{"compound": "the gas-phase dissociative ionization e⁻ + AsH2Ph → AsHPh⁺ + H + 2 e⁻", "method": "r²SCAN-D4//ωB97X-D3(BJ)", "remark": "not checked against measurements", "thermochemical threshold energy at 0 K [eV]": 10.50}